1. monoclinic ZrO2 in P21/c, #14, Sc_Zr defect, charge -1, atom: Zr with 7 O at 2.01 to 2.30 Å, 3.9 Å from the defect: PBEsol ΔSCF on r2SCAN geometries (remark: such values missed their lab check, which had only other elements) Zr 3d binding energy shift with respect to the pristine bulk -0.24 eV